Calculated properties

1. Ag2AuSiS4 (110) (space group No. 121), top layer a half layer of Ag, then S: DFT (r2SCAN) vacuum work function 5.96 eV
2. chalcopyrite BeSnAs2 (space group I-42d), (101) surface, ending in As over Sn: DFT (r2SCAN) vacuum work function 4.65 eV